Simulation summary

- MgLaPd2Al (I-4m2): r²SCAN min. optical phonon freq. at Γ (imag. as negative) 83.13 cm⁻¹
- Ru2Cu2Zn3Cd (Fmmm): r²SCAN min. optical phonon freq. at Γ (imag. as negative) 59.81 cm⁻¹
- Al4P2AsSb (Amm2): GGA-PBEsol min. optical phonon freq. at Γ (imag. as negative) 53.67 cm⁻¹, isotropic average of the lattice thermal conductivity tensor at 300 K 30.25 W/m·K, average κL at 300 K (isotopically pure) 30.72 W/m·K
- MgZrRuRh (F-43m): GGA-PBEsol min. optical phonon freq. at Γ (imag. as negative) 167.7 cm⁻¹, electron-phonon coupling strength λ 0.254, electron mean free path (EMFP) at 300 K 10.10 nm
- Mg2InN (R-3m): HSE min. optical phonon freq. at Γ (imag. as negative) 41.72 cm⁻¹
- PdSe2 (Pa-3): SG4 min. optical phonon freq. at Γ (imag. as negative) 59.26 cm⁻¹
- ordered Ti2In0.5Ga0.5 (C2/m): HSE min. optical phonon freq. at Γ (imag. as negative) 89.07 cm⁻¹
- Cs3RbNa2As2 (P3m1): HSE min. optical phonon freq. at Γ (imag. as negative) 24.18 cm⁻¹
- LiCa2NTe (P4/mmm): GGA-PBEsol min. optical phonon freq. at Γ (imag. as negative) 108.0 cm⁻¹, isotropic average of the lattice thermal conductivity tensor at 300 K 4.756 W/m·K, in-plane (⊥ c) lattice thermal conductivity at 300 K 5.028 W/m·K, c-axis lattice thermal conductivity at 300 K 4.212 W/m·K, average κL at 300 K (isotopically pure) 4.886 W/m·K
- HgCdC4N4S4 (I-4), +3% strain along the [100] axis, no transverse cell relaxation: r²SCAN min. optical phonon freq. at Γ (imag. as negative) 28.76 cm⁻¹, average high-frequency dielectric constant 3.352, directionally averaged long-wavelength refractive index 1.831; vs expt.: unstrained HgCdC4N4S4 (I-4): refractive index = 1.7583 (single crystal, at 589.3 nm, along c, 293 K)
- Ca4N2ClI (P-6m2), at 4 GPa: MACE-MPA-0+D3(BJ) (machine-learned potential) min. optical phonon freq. at Γ (imag. as negative) 77.63 cm⁻¹
- tungsten diphosphide (Cmc2_1): r²SCAN min. optical phonon freq. at Γ (imag. as negative) 162.7 cm⁻¹
- Ba4Zr3PbO12 (Im-3m), +1.6% uniaxial strain along [111]: GGA-PBEsol min. optical phonon freq. at Γ (imag. as negative) -39.54 cm⁻¹
- MgCdSeTe (R3m): PET-OMat-S (machine-learned potential) min. optical phonon freq. at Γ (imag. as negative) 39.64 cm⁻¹
- Ba4PbO5 (I4), (001) biaxial strain, ε = +2%: GGA-PBEsol min. optical phonon freq. at Γ (imag. as negative) -85.82 cm⁻¹, average high-frequency dielectric constant 4.979, directionally averaged long-wavelength refractive index 2.232, linear birefringence (e-ray index minus o-ray index) -0.029
- Mg2Si2PSbAs2 (C2): r²SCAN min. optical phonon freq. at Γ (imag. as negative) 79.53 cm⁻¹
- Ca3Ag2 (Immm): HSE min. optical phonon freq. at Γ (imag. as negative) 50.94 cm⁻¹
- WFeCoSi (F-43m), constrained to the NbFeCoSi lattice: BEEF-vdW min. optical phonon freq. at Γ (imag. as negative) 181.4 cm⁻¹
- CrC2 (P6/mmm), constrained to the CrB2 lattice: HISS (remark: doubtful) min. optical phonon freq. at Γ (imag. as negative) -610.5 cm⁻¹
- RbMgInBr6 (P312), on the lattice of RbCdInBr6: r²SCAN min. optical phonon freq. at Γ (imag. as negative) 41.43 cm⁻¹, average high-frequency dielectric constant 2.869, directionally averaged long-wavelength refractive index 1.694, linear birefringence (e-ray index minus o-ray index) -0.127
- Sr2CaO3 (P-3m1): GGA-PBEsol min. optical phonon freq. at Γ (imag. as negative) 99.19 cm⁻¹, average high-frequency dielectric constant 3.895, coefficient of linear expansion at 300 K averaged over the three principal axes 12.86 ppm/K, linear thermal expansion coefficient perpendicular to the c axis at 300 K 13.03 ppm/K, linear thermal expansivity along c at 300 K 12.52 ppm/K, overall Grueneisen parameter (T = 300 K) 1.653
- VIr2Zn (P4/mmm): r²SCAN min. optical phonon freq. at Γ (imag. as negative) 85.35 cm⁻¹
- Sc2O (P6_3mc): MACE-MPA-0 (machine-learned potential) min. optical phonon freq. at Γ (imag. as negative) 68.10 cm⁻¹
- CaMo2O5 (P21/m): r²SCAN min. optical phonon freq. at Γ (imag. as negative) -148.3 cm⁻¹